monoclinic TaLi14CsSb4S20 in P2_1
functional: r2SCAN+rVV10
theoretical density: 2.77 g/cm^3
energy relative to the most stable decomposition products: 23 meV atom⁻¹
atomization energy per atom: 3.67 eV per atom

alpha-niobium dioxide
functional: r²SCAN
theoretical density: 5.88 g/cm^3
energy relative to the most stable decomposition products: -20 meV atom⁻¹
atomization energy per atom: 6.83 eV per atom
measured: density 5.9 g/cm³ (single crystal, 293 K), cohesive energy 6.9272 eV per atom (tetragonal, 0 K)